Computed values

compound; symmetry; system; theory; result
NaTl3U2S6; C2/m; -; r²SCAN+rVV10; N(EF) with SOC 0.48 per eV per atom
LaPdAgSi2; I-4m2; -; r²SCAN; "reflectance (λ = 450 nm) 44 %; reflectance (λ = 550 nm) 43 %; reflectance (λ = 633 nm) 47 %; reflectance (λ = 650 nm) 48 %"
CoZr4S8; C2/m; -; r²SCAN; K0 60 GPa
Zr2TiZnC; P4/mmm; -; r²SCAN; "bare plasma frequency ωpl 1.61 eV; √⟨v_F²⟩ 2.31 ×10⁵ m/s; ρ0λ product 51.0 ×10⁻¹⁶ Ω m²; min. plasma freq. 1.29 eV; maximum plasma frequency 1.75 eV; best-axis ρλ 47.3 ×10⁻¹⁶ Ω m²"
Mg3PtAl3Si2; P-62m; -; r²SCAN; K0 94 GPa
Pd5InAs; P4/mmm; -; r²SCAN; "closest Pd–As contact distance 2.50 Å; closest Pd–In contact distance 2.84 Å"
LaIn3Bi2; C2/c; -; HSE06; calculated band gap 0.00 eV
Pd4SnSi; Pnma; 119Sn Mössbauer spectrum; r²SCAN; "Sn IS vs. CaSnO3 or SnO2 1.68 mm/s; nuclear quadrupole splitting of Sn -1.03 mm/s; zz component of the Sn electric-field-gradient tensor in its principal axis system 11.7 ×10²¹ V/m²; electric field gradient asymmetry η at the tin nucleus 0.61"
Ti2Fe3Sn; P63/mmc; -; r²SCAN; "unscreened free-carrier plasma energy ħω_p 2.46 eV; smallest principal Drude plasma energy ħω_p 2.13 eV; energy of the lowest plasmon mode 17.11 eV; Q_LSP (−ε′/ε″) at 633 nm 0.11; solar absorptance at zero transmittance 40 %; luminous transmittance T_lum for a 10 nm thin film 22 %"
Fe2TiSn; P4/mmm; -; r²SCAN; "reflectance dip wavelength 460 nm; reflectivity at the dip wavelength 44 %"
TaVMn4; F-43m; -; r²SCAN; "n(Ta 5d) per atom summed over filled states 4.2; occupied Ta 5d band center relative to the Fermi level -2.31 eV; n(V 3d) per atom summed over filled states 3.8; occupied V 3d band center relative to the Fermi level -1.73 eV; n(Mn 3d) per atom summed over filled states 5.8; occupied Mn 3d band center relative to the Fermi level -2.46 eV"
In2Sn2O7; Fd-3m; -; r²SCAN; K0 187 GPa
ordered MgTe0.8Se0.2; P3m1; -; r²SCAN+rVV10; "bulk modulus divided by modulus of rigidity 3.03; P-wave velocity VP 3.95 km s⁻¹; shear wave velocity 1.89 km s⁻¹; Debye-averaged speed of sound 2.13 km s⁻¹; characteristic Debye temperature Θ 200 K; theoretical minimum κL 0.43 W m-1 K-1"
Zr2Ti3In3; Immm; -; r²SCAN; volume 20.4 A^3/atom
C32H24Cl2Cu2N4O6; P-1; -; r²SCAN+rVV10; "closest H–O contact distance 0.99 Å; closest H–C contact distance 1.08 Å; closest C–O contact distance 1.25 Å; closest N–C contact distance 1.32 Å; C–C nearest-neighbor distance 1.36 Å; closest Cu–O contact distance 1.94 Å"
Sr3Au5; Cmcm; -; r²SCAN; ρλ product along the least favorable axis 44.1 ×10⁻¹⁶ Ω m²